Calculated properties

Compound; Symmetry; System; Theory; Remark; WF [eV]
AuAg6Zn2; -; film with its surfaces parallel to the (110) planes, about 11 Å thick (on the ordered crystal's own axes), with Pd for the outermost Ag; DFT-PBEsol; doubtful: the cells may differ in a second way, such as a distortion that only some of them made, so their differences needn't come from the stated change; 4.8
PdSn4; P4/nbm; (100) surface, 12.9 Å film; DFT-HSE06; -; 4.3
Pt8Ag; #162; (0001) surface, 13.6 Å film; DFT-PBEsol; -; 5.8
Ca2N; -; film with its surfaces parallel to the (11-20) planes, about 7 Å thick, with Mg for the outermost Ca; DFT-PBEsol; -; 3.1
Sc3PdO; #140; (100) surface, 9.0 Å film; DFT-r2SCAN; -; 2.8
YSi2; -; (10-11) film, about 8 Å thick, with Sn for the outermost Si; N12; -; 3.7
SrNiAgGe; #129; (100) surface, 5.9 Å film; DFT (LDA); -; 2.4
LaAuCu2; -; film with its surfaces parallel to the (11-20) planes, about 9 Å thick (on the ordered crystal's own axes), with Ag for the outermost Au; EV93; -; 3.1
Pt2GaSi; P21/m; (001) surface, 12.5 Å film; DFT-r2SCAN; -; 4.1
Ag2In; -; (101) film, about 8 Å thick ({610} on the underlying cubic axes), with Bi for the outermost In; DFT-HSE06; -; 4.2
YbHg2; #191; (10-11) surface, 10.6 Å film; DFT (LDA); -; 3.7
V3Te2; I4/mmm; sheet, 3 layers; r2SCAN+rVV10; -; 4.0
ScCu4P2; #166; (11-20) surface, 5.9 Å film; DFT (LDA); -; 4.8
BaPdNiGa; #160; (11-20) surface, 6.4 Å film; MGGAC; -; 3.0
NbW; -; film with its surfaces parallel to the (111) planes, about 7 Å thick, with Ta for the outermost Nb; DFT (LDA); -; 3.9
Ti5TaCo4; #123; (110) surface, 4.2 Å film; DFT-r2SCAN; doubtful; 4.2
Cr3N2; #167; (0001) surface, 7.1 Å film; DFT-r2SCAN; -; 5.6
Hf4PdCu; P4/mmm; (110) surface, 11.2 Å film; DFT-PBEsol; -; 3.9
Ta3WRu2; #123; (101) surface, 6.0 Å film; DFT-PBEsol; -; 4.4
Na6MgSn2; C2/m; (001) surface, 9.2 Å film; DFT-PBEsol; -; 2.8
RhNi3; #221; (111) surface, 4.1 Å film; DFT-HSE06; doubtful: the run may have ended in a false, metastable or unconverged electronic or spin state; 4.4
SrAgCrTe3; P21/m; (001) surface, 9.4 Å film; DFT-PBEsol; doubtful; 5.0
Ni3AuZn2; P4/mmm; (110) surface, 7.9 Å film; DFT-r2SCAN; -; 4.9
BaSr2Zn4; #71; (100) surface, 11.0 Å film; N12; -; 2.7
SrMgCu2Ga2; #164; (11-20) surface, 6.4 Å film; DFT-PBEsol; -; 3.9
Fe2IrRh6; #12; (100) surface, 12.4 Å film; HSEsol; doubtful; 5.0
CaRu4Sn6; #121; (001) surface, 9.8 Å film; DFT-r2SCAN; -; 4.7
Nb5Al; #65; (010) surface, 6.8 Å film; DFT-PBEsol; -; 4.9
TiPtSe4; -; In atom occupying a Ti lattice site in a sheet, 1 in 6; vdW-DF3-opt1; -; 5.6
Ni2HfSi; #51; (001) surface, 18.1 Å film; DFT-PBEsol; -; 4.1
PdAgSn2; #164; (11-20) surface, 10.4 Å film; HSE03; -; 4.4
Pt2Cu; #63; (100) surface, 5.6 Å film; DFT-HSE06; -; 5.3